1. Au replacing Cu at the Σ5 [001](310) symmetrical tilt boundary of fcc Cu, GB coverage: 1 Au/(0.20 nm²), loading: tension along the GB normal, T: 0 K, lateral lattice: fixed, bicrystal: 40 sites, min. width: 3.6 Å, GB spacing: 12 Å: RPBE (remark: not checked against measurements; too small to tell from the scatter between runs) ideal tensile strength change vs. pristine GB 1.2 %